Calculated properties

Q: What does DFT-r2SCAN give for an In atom (bonded to 6 O; 3.19 Å from the defect) at an O vacancy (charge 0; the missing O was bonded to 1 In and 3 Zn; nearest metals In at 1.6 Å, Zn at 1.8 Å, Zn at 2.2 Å, Zn at 2.6 Å and In at 3.2 Å) in InGaZnO₄ in the amorphous phase (remark: not checked against measurements; a learned potential made the glass; with the core hole its sign may differ)?
A: The In 1s XPS binding energy shift (initial-state approximation) referenced to the mean of all In sites in the defect-free film is 0.03 eV and the change in the atom's initial-state In 1s binding energy on introducing the defect is 0.05 eV.